{"formula": "ThB", "sg": "#62", "case": "spin-restricted", "xc": "DFT (r2SCAN)", "density [g/cm³]": 10.24, "cohesive energy [eV/atom]": 6.35, "states at Fermi level [per eV per atom]": 0.772}